GGA-PBEsol predicts that the Ba1 Ca3 Se4(110) surface (space group P4/mmm) (6.1 Å thick film) has an electron affinity of 2.3 eV. r2SCAN+rVV10 gives a 2D form of Br1 Co1 Se1 (space group C2/m) (1-layer-thick film) an electron affinity of 4.6 eV. vdW-DF predicts that a (001) film of In2HfO5 (about 11 Å thick (on the ordered crystal's own axes), with Ga for the outermost In) has an electron affinity of 4.7 eV. In the lab, O1 Sr1 (Fm-3m) shows an electron affinity of 1 eV. rMS-RPBEl gives the O1 Sr1(10-11) surface (space group P6_3/mmc) (11.9 Å thick film) an electron affinity of 2.0 eV. DFT-LDA predicts that a 2D form of ilmenite-type SnTiO3 (1-layer-thick film) has an electron affinity of 3.4 eV. r²SCAN gives the Au1 Ba2 P1(11-20) surface (space group R3m) (6.8 Å thick film) an electron affinity of 2.2 eV. HISS predicts that the Ca1 Sb1(10-10) surface (space group P6_3/mmc) (8.2 Å thick film) has an electron affinity of 2.8 eV. HSE predicts that the Ag1 F1 Po1 Ra1(100) surface (space group P4/nmm) (4.7 Å thick film) has an electron affinity of 2.7 eV. GGA-PBEsol predicts that the pyrite-type MgO2(110) surface (3.4 Å thick film) has an electron affinity of 2.9 eV. HSE12 predicts that a sheet of Sr2SeBr2 (space group R-3m) (2 layers) has an electron affinity of 2.8 eV. GGA-PBEsol gives the As1 Ga2 In3 Sb4(010) surface (space group Cm) (4.4 Å thick film) an electron affinity of 3.8 eV. r²SCAN predicts that the Ga5 P2 Sb3(100) surface (space group Imm2) (4.1 Å thick film) has an electron affinity of 3.7 eV. GGA-PBEsol predicts that the (110) surface of Ra2PbTeO6 (space group Fm-3m) (12.3 Å film) (remark: doubtful: the cell isn't fully relaxed) has an electron affinity of 3.4 eV. HISS predicts that the Au1 Co1 Na2 O4(010) surface (space group Amm2) (7.2 Å thick film) (remark: not the ground state) has an electron affinity of 2.7 eV. DFT-LDA predicts that a 2D form of S2 Zr1 (space group R-3m) (3-layer-thick film) has an electron affinity of 5.8 eV. PBEsol+D3 gives a slab model of the (010) surface of As1 Ga2 P1 (~14 Å thick ({11-20} of the parent hexagonal lattice)) an electron affinity of 4.3 eV. DFT-LDA predicts that the Al4 In1 N5(100) surface (space group I-4) (10.6 Å thick film) has an electron affinity of 5.3 eV. r2SCAN+D3(BJ) predicts that a sheet of InSiTe3 (space group C2/m) (1 layer) has an electron affinity of 4.3 eV. GGA-PBEsol gives the (100) surface of CsPb2F5 (space group I4/mmm) (7.1 Å film) (remark: doubtful: the cell's symmetry or starting geometry may have kept it from a lower structure) an electron affinity of 2.2 eV. r2SCAN+D3(BJ)-ATM gives the (11-20) surface of ZnAlPS (space group R3m) (13.4 Å film) an electron affinity of 3.9 eV. optB86b-vdW predicts that the (100) surface of Pb3SSeTe (space group C2/m) (13.0 Å film) has an electron affinity of 3.9 eV. r²SCAN gives the Cl4 Cs2 Mg1(001) surface (space group I4/mmm) (8.4 Å thick film) an electron affinity of 0.5 eV. GGA-PBEsol predicts that the As4 Ga2 In3 P1(010) surface (space group Cm) (8.3 Å thick film) has an electron affinity of 3.9 eV. HSE predicts that the (100) surface of MgHg2Zn2Te5 (space group Imm2) (6.7 Å film) has an electron affinity of 3.7 eV. rVV10 predicts that a sheet of AgAuCl4 (space group C2/c) (1 layer) has an electron affinity of 6.1 eV. r²SCAN gives the orthorhombic BaVS3(010) surface (11.4 Å thick film) (remark: doubtful: this method may have relaxed the cell to another structure than the given one) an electron affinity of 3.3 eV. GGA-PBEsol gives the H6 Ir1 Na1 Ra1(110) surface (space group F-43m) (8.4 Å thick film) (remark: doubtful: the cells may differ in a second way, such as a distortion that only some of them made, so their differences needn't come from the stated change) an electron affinity of 1.6 eV. HISS gives the Bi1 In1 Te1(010) surface (space group Pnma) (6.7 Å thick film) an electron affinity of 3.9 eV. HSE12s gives the Co1 Cr1 O4(110) surface (space group Cmcm) (8.9 Å thick film) (remark: doubtful: this k-mesh is coarse for a metal) an electron affinity of 4.0 eV. r2SCAN+SOC predicts that the K2 Sn3 Te5(100) surface (space group C2/m) (13.6 Å thick film) has an electron affinity of 3.4 eV. rev-vdW-DF2 gives the Au1 Ga1 S2(010) surface (space group Cc) (16.8 Å thick film) an electron affinity of 4.4 eV. HSE predicts that the Br1 Cl3 Cs2 Sn1(100) surface (space group I4mm) (11.0 Å thick film) has an electron affinity of 2.1 eV.